formula & space group & case & functional & IP [eV] \\
\hline
calcium lutetium aluminum oxide (CaLuAlO$_4$) & Pnma & (1 2 1) slab & r2SCAN & 5.78 \\
silver(I) nitrate phase II(1 0 0) & - & - & r²SCAN+rVV10 & 6.70 \\